Calculated properties

GGA-PBEsol gives PtSi [#129] an incompressibility of 203 GPa.

PET-MAD-S 1.6 (machine-learned potential) predicts that CdZn3SeS3 [#38] has an incompressibility of 66 GPa.

GGA-PBEsol gives BaZnGa2Al [#119] an incompressibility of 58 GPa.

GGA-PBEsol gives Cu2CdTiS4 [#121] an incompressibility of 83 GPa.

HSE06 hybrid DFT gives ScZrRh2 [#123] an incompressibility of 155 GPa.

GGA-PBEsol gives rock-salt PbTe [Fm-3m] an incompressibility of 45 GPa. In experiments on it, the bulk modulus is 40.1 GPa.

r2SCAN meta-GGA gives Ge4S2SeTe [#8] (remark: doubtful: it relaxed to a cell whose proportions differ from the given one's by over 8%) an incompressibility of 30 GPa.

SevenNet-l3i5 (machine-learned potential) predicts that Zn5S4Se [#160] has an incompressibility of 68 GPa.

GGA-PBEsol gives LaAsO3 [#160] an incompressibility of 52 GPa.

GGA-PBEsol predicts that Cu4HgO5 [#87] has an incompressibility of 122 GPa.

GGA-PBEsol gives LiNbPtCd [F-43m] an incompressibility of 154 GPa.

r2SCAN meta-GGA predicts that Cd2BeSeTe2 [Imm2] has an incompressibility of 50 GPa.

GGA-PBEsol predicts that SrCa5Te6 [C2/m] has an incompressibility of 40 GPa.

GGA-PBEsol predicts that In2Al3GaP4Sb2 [Cm] has an incompressibility of 64 GPa.

SevenNet-l3i5 (machine-learned potential) gives ScTlSnBr6 [#149] an incompressibility of 11 GPa.

GGA-PBEsol gives CsAuSe2O8 [#2] an incompressibility of 10 GPa.